Calculated properties

W(CO)<sub>6</sub>/GaN(10-10) adsorption system with a bare substrate, undissociated, 1.01 molecules/nm² by r2SCAN+rVV10 (remark: at best metastable, as a reacted form is lower in r2SCAN+rVV10) -> shortest bond from adsorbate W to surface Ga 2.98 Å, shortest bond from adsorbate O to surface Ga 2.05 Å, shortest bond from adsorbate C to surface N 1.38 Å, largest change in W-C bond length on adsorption 0.213 Å, largest change in C-O bond length on adsorption 0.128 Å